crystal; case; method; remark; infrared intensity (per cell, field normal to the surface) [km/mol]
alpha-cristobalite SiO₂ (101) surface carrying 4.9 × 10¹⁴ single silanols/cm²; "band of the O-H stretch of weakly hydrogen-bonded OH bonded to Si (the lower in wavenumber of 2 such; 2 modes per cell) at the reacting site before the step Mo(CO)6 → Mo(CO)5* + CO, computational cell 1.6 nm² in area"; rev-vdW-DF2; not checked against measurements; 32